DFT results

Pmc21 AlInN2(110) [wurtzite (10-10)] on C2/c BiVO4(11-1), fit 3 / r2SCAN+rVV10 / work of separation 1.77 J/m² / shortest distance across 1.80 Å / interface dipole 0.114 eV
Fm-3m ScS(100) on P63mc BeO(10-10) / r2SCAN+rVV10 with HSE06 band edges (remark: this method failed a lab check: a barrier's change between two metals on one substrate) / electron barrier 3.89 eV / hole barrier 5.71 eV
CrRu electrode on ZrO2 / r²SCAN (remark: a learned potential made the glass; this method failed a lab check: effective work function on HfO₂) / effective work function 4.26 eV
Zn (0001) (P63/mmc) on K2Te (111) (Fm-3m) / r2SCAN+rVV10 / shortest distance across 2.96 Å / interface dipole 2.13 eV
Na (110) (Im-3m) on CaMg2Bi2 (0001) (P-3m1) / r2SCAN+rVV10 (remark: this method failed a lab check: work of separation) / work of separation 0.557 J/m²
NbIr (100) (P4/mmm) on InSe (0001) (P-6m2) / r2SCAN+rVV10 / shortest distance across 2.52 Å / interface dipole -1.28 eV
1L-CaI2/1L-GeI2 / HSE06 with r2SCAN's spin-orbit shift / calculated lower sheet's gap 2.66 eV / calculated upper sheet's gap 4.65 eV
Na (110) (Im-3m) on Sr3SnO (110) (Pm-3m) / r2SCAN+rVV10 / work of separation 0.584 J/m² / shortest distance across 2.48 Å / contact potential 1.05 eV
InP/ZnSe on In0.75Ga0.25P(110) / HSE06 + spin-orbit coupling (remark: this method failed a lab check: barrier for electrons) / electron barrier from the first layer into the second 0.128 eV
Zn (0001) (P63/mmc) on CoPt (101) (P4/mmm) / r2SCAN+rVV10 / work of separation 3.19 J/m² / shortest distance across 2.57 Å / contact potential -0.814 eV
Pnma Nd2S3(101) on F-43m GaAs(110) / r2SCAN+rVV10 / work of separation 0.586 J/m² / shortest distance across 2.40 Å / interface dipole -0.739 eV
CaS (100) (Fm-3m) grown on TaON (111) (P21/c) / r2SCAN+rVV10 with HSE06 band edges / valence offset (film less substrate) 1.43 eV / conduction offset (film less substrate) 1.74 eV
MgSiAs2 (100) (I-42d) grown on MoTe2 (0001) (P63/mmc) / r2SCAN+rVV10 with HSE06 band edges / valence offset (film less substrate) -0.165 eV / conduction offset (film less substrate) 0.383 eV
HfO2 (100) (Pca21) grown on ZrO2 (001) (P42/nmc) / r2SCAN+rVV10 with HSE06 band edges / valence offset (film less substrate) 0.246 eV / conduction offset (film less substrate) 0.594 eV
Nb (110) (Im-3m) deposited on OsP2 (101) (Pnnm) / r2SCAN+rVV10 with HSE06 band edges (remark: this method failed a lab check: a barrier's change between two metals on one substrate) / electron barrier 0.570 eV / hole barrier 0.807 eV
Ir (100) (Fm-3m) on RuSe2 (100) (Pa-3) / r2SCAN+rVV10 / shortest distance across 2.40 Å / interface dipole 1.11 eV
BaTe2 (101) (I4/mcm) grown on TaON (11-1) (P21/c) / r2SCAN+rVV10 with HSE06 band edges / valence offset (film less substrate) 1.92 eV / conduction offset (film less substrate) -0.0820 eV
TiNiSn (100) (F-43m) on ZnGa2O4 (100) (Fd-3m), fit 2 / r2SCAN+rVV10 / shortest distance across 1.85 Å / interface dipole -0.672 eV
R-3m B6O(10-11) on R-3c Cr2O3(10-11), fit 2 / r2SCAN+rVV10 with HSE06 band edges / valence offset (film less substrate) 1.95 eV / conduction offset (film less substrate) 0.213 eV
HfSe3 (001) (P21/m) on BiVO4 (010) (C2/c) / r2SCAN+rVV10 / work of separation 0.344 J/m² / shortest distance across 3.11 Å / interface dipole -0.468 eV
IrPt2 in Cmcm / r²SCAN / net moment 0.0 μB per atom
LaRh2 (100) (Fd-3m) on Cu (100) (Fm-3m) / r2SCAN+rVV10 / work of separation 2.80 J/m² / shortest distance across 2.39 Å / contact potential -0.623 eV
Sc2C (01-11) (P-3m1) on CuInO2 (01-12) (R-3m) / r2SCAN+rVV10 / shortest distance across 2.04 Å / interface dipole -0.664 eV
BaMg2Bi2 (10-11) (P-3m1) grown on ScAlN2 (100) (Pmc21) [wurtzite (11-20)] / r2SCAN+rVV10 with HSE06 band edges / valence offset (film less substrate) 1.35 eV / conduction offset (film less substrate) -2.29 eV
MgIn2S4 (100) (Fd-3m) grown on SrWO4 (001) (I41/a) / r2SCAN+rVV10 with HSE06 band edges / valence offset (film less substrate) 1.61 eV / conduction offset (film less substrate) -1.62 eV
RbSmSe2 (10-14) (R-3m) on Li3NbO4 (110) (I-43m) / r2SCAN+rVV10 / work of separation 0.609 J/m² / shortest distance across 2.33 Å / interface dipole 0.115 eV
HfS2 (0001) (P-3m1) grown on Te3SeO8 (001) (P-1) / r2SCAN+rVV10 with HSE06 band edges / valence offset (film less substrate) -0.00942 eV / conduction offset (film less substrate) -2.08 eV
In0.125Ga0.875As0.375P0.625/AlAs0.8125P0.1875 heterojunction grown on AlAs0.8125P0.1875(001) / HSE06 + spin-orbit coupling / electron barrier from the first layer into the second -0.193 eV / hole barrier from the first layer into the second 0.417 eV / calculated first layer's gap 1.77 eV / calculated second layer's gap 1.99 eV
GaSb/InP0.5625Sb0.4375 heterojunction grown on GaSb(001) / HSE06 + spin-orbit coupling / electron barrier from the first layer into the second -0.413 eV / hole barrier from the first layer into the second 0.337 eV / calculated first layer's gap 0.589 eV / calculated second layer's gap 0.513 eV
NaHoS2 (0001) (R-3m) on CuGaSe2 (101) (I-42d) / r2SCAN+rVV10 / work of separation 0.507 J/m² / shortest distance across 2.27 Å / interface dipole -2.08 eV
I-42d MgSiAs2(110) on R-3m RbLuSe2(10-11) / r2SCAN+rVV10 / work of separation 0.406 J/m² / shortest distance across 2.36 Å / interface dipole 1.60 eV
1L-CdCl2/1L-CdPSe3 / r2SCAN+rVV10 with HSE06 band edges / electron barrier from the lower sheet into the upper 0.263 eV